DFT results

crystal & space group & functional & E$_{form}$ [eV atom⁻¹] \\
\hline
In$_{3}$AlO$_{6}$ & #187 & DFT-r2SCAN & -2.1 \\
ZrTaTiSi6 & P2 & SCAN & -0.5 \\
BeCdGe2As4 & I-42m & DFT-r2SCAN & -0.2 \\
silver aluminum sulfide (AgAlS$_{2}$) & #33 & DFT-PBEsol & -0.8 \\
AgAlCOCl$_{4}$ & #2 & r2SCAN+D3(BJ) & -1.2 \\
MgGa2SnO6 & R3 & DFT-r2SCAN & -2.2 \\
Sc$_{2}$PtPd & #123 & TM & -1.0 \\
Hf$_{2}$TiSiC$_{4}$ & #156 & vdW-DF-cx & -0.2 \\
Mo$_{4}$Cu$_{3}$Pt & #42 & DFT-r2SCAN & 0.1 \\
Al$_{2}$TeSe$_{4}$ & #87 & DFT-r2SCAN & -0.7 \\
LiCd$_{2}$InSe$_{2}$S$_{2}$ & #42 & DFT-r2SCAN & -0.9 \\
Rb2AgCuTe2 & P-6m2 & mBEEF & -0.7 \\